Simulation summary

the study of adsorption in HSE06+D4 (starting from r2SCAN's structures) gives the (0001) surface plane of Cu47PdGe6 (P-6, #174) an adsorption energy of H by HSE06+D4 of -0.38 eV, an adsorption energy of CO by HSE06+D4 of -0.90 eV and an adsorption energy of H less that of CO by HSE06+D4 of 0.53 eV.

the study of adsorption in HSE06+D4 (starting from r2SCAN's structures) gives the (1 0 0) surface plane of CdSiN2 (Pna21, #33) (remark: at this coverage) an adsorption energy of H by HSE06+D4 of -0.91 eV.

the study of adsorption in HSE06+D4 (starting from r2SCAN's structures) predicts that the (10-10) surface of IrPd11Au4Sn10Sb6 (P-3m1) has an adsorption energy of H by HSE06+D4 of -0.38 eV.